When Ta2V3Cu [R-3m] is calculated with GGA-PBEsol, the lowest optical phonon at the zone centre (negative if imaginary) is 127.5 cm⁻¹.
We ran GGA-PBEsol on AgCuMgSnTe$_4$ [I-4, #82] (-2% uniaxial strain along [001]) and found that its lowest optical phonon at the zone centre (negative if imaginary) is 32.43 cm⁻¹.
We ran HSE06 on ordered SrMg$_{0.5}$Zn$_{0.5}$ [P4/mmm, #123] and found that its lowest optical phonon at the zone centre (negative if imaginary) is 75.48 cm⁻¹.
When CsAgBr2 [P4/nmm] is calculated with GGA-PBEsol, the lowest optical phonon at the zone centre (negative if imaginary) is 23.51 cm⁻¹, the mean electronic relative permittivity is 3.751, the long-wavelength refractive index (mean over directions) is 1.937 and the birefringence (extraordinary less ordinary index) is -0.078.